[PBE] monoclinic HgCd3Te4 (Pm, No. 6), uniaxially strained by -1.5% along [010]: longest center-to-vertex distance in the Cd coordination polyhedron = 2.862 angstrom, mean transverse strain ε_trans = 0.480 %